First-principles data

Compound & Case & Functional & Remark & Result \\
\hline
amorphous TeO2 & F on O's site, mean over sites & HSE06 & this method failed its lab check; a learned potential made the glass; the carrier often lies away from the defect & (−1/0) thermodynamic transition level above the valence band edge 1.88 eV; (−1/0) thermodynamic transition level below the conduction band edge 2.04 eV; (−1/+1) thermodynamic transition level above the valence band edge 2.42 eV; (−1/+1) thermodynamic transition level below the conduction band edge 1.50 eV \\
amorphous HfO2 & Yb on Hf's site, mean over sites & r2SCAN & the same calculation in HSE06 failed its lab check; a learned potential made the glass & (−1/0) thermodynamic transition level above the valence band edge 0.31 eV; (−2/−1) thermodynamic transition level above the valence band edge 3.41 eV \\
glassy Si2N2O & hydrogen dopant on an oxygen site, avg. over sites & r2SCAN & the same calculation in HSE06 failed its lab check in oxides; a learned potential made the glass & (0/+1) thermodynamic transition level above the valence band edge 1.91 eV; (−1/0) thermodynamic transition level above the valence band edge 1.68 eV; (−1/+1) thermodynamic transition level above the valence band edge 1.79 eV \\
amorphous Al3O3N & Cl on N's site, mean over sites & HSE06 & this method failed its lab check in oxides; a learned potential made the glass; the carrier often lies away from the defect & (0/+2) thermodynamic transition level above the valence band edge 3.46 eV; (0/+2) thermodynamic transition level below the conduction band edge 1.11 eV \\
glassy TiO2 & niobium dopant on a titanium site, avg. over sites & r2SCAN & the same calculation in HSE06 failed its lab check; a learned potential made the glass & (0/+1) thermodynamic transition level above the valence band edge 2.88 eV; (−1/0) thermodynamic transition level above the valence band edge 2.93 eV; (−1/+1) thermodynamic transition level above the valence band edge 2.91 eV \\
glassy Al2HfO5 & electrons trapped by the film itself, avg. over sites & r2SCAN & the same calculation in HSE06 failed its lab check; a learned potential made the glass & (−1/0) thermodynamic transition level above the valence band edge 4.34 eV; (−2/−1) thermodynamic transition level above the valence band edge 4.42 eV; (−2/0) thermodynamic transition level above the valence band edge 4.38 eV \\
glassy SiN1.333 & copper dopant on a silicon site, avg. over sites & r2SCAN & the same calculation in HSE06 failed its lab check in oxides; a learned potential made the glass & (−1/0) thermodynamic transition level above the valence band edge 0.43 eV; (−2/−1) thermodynamic transition level above the valence band edge 1.23 eV; (−3/−2) thermodynamic transition level above the valence band edge 2.36 eV; (−2/0) thermodynamic transition level above the valence band edge 0.83 eV \\
glassy GeO2 & hafnium dopant on a germanium site, avg. over sites & HSE06 & this method failed its lab check; a learned potential made the glass; only 3 of 6 sites gave a value; the carrier often lies away from the defect & (−1/0) thermodynamic transition level above the valence band edge 5.54 eV; (−1/0) thermodynamic transition level below the conduction band edge -0.31 eV \\